With HSE06, we obtain for Sr2CaRuO6 (space group #87) (remark: without LO-TO splitting) a top optical phonon of 780 cm-1.